Compound & Space group & System & Theory & Result \\
\hline
chromous fluoride (CrF$_2$) & P$\bar{1}$, #2 & transition: Néel & r²SCAN+U fit to orders & paramagnetic Curie temperature θ$_p$ by total-energy mapping of magnetic orders -1000 K \\
FeCsO$_2$ & I$\bar{4}$2d, #122 & transition: Néel & r²SCAN+rVV10 fit to orders & paramagnetic Curie temperature θ$_p$ by total-energy mapping of magnetic orders -2187 K; spin-wave bandwidth (total-energy mapping method) 201 meV; spin-wave velocity (total-energy mapping) 63.5 km/s \\
CoCrO$_5$P & C2/c, #15 & transition: Néel & r²SCAN+U fit to orders & paramagnetic Curie temperature θ$_p$ by total-energy mapping of magnetic orders -19 K; spin-wave bandwidth (total-energy mapping method) 31 meV; spin-wave velocity (total-energy mapping) 5.3 km/s \\
ZnFeInO4 & P3m1 & transition: Néel & r²SCAN+U+rVV10 fit to orders & paramagnetic Curie temperature θ$_p$ by total-energy mapping of magnetic orders -1238 K \\